Calculated properties

* wurtzite GaN, gallium-site vacancy paired with a nitrogen-site vacancy, charge -1, spin 1/2, about C1 symmetry, nucleus: Ga with 4 N at 1.92 to 1.96 Å, 1.92 Å from the atom with the most spin, the higher in isotropic coupling's size of 2 such: r2SCAN on HSE06 geometries nuclear quadrupole coupling constant (NQCC) of gallium-69 11.4 MHz, Voronoi spin population of the atom -0.005 electrons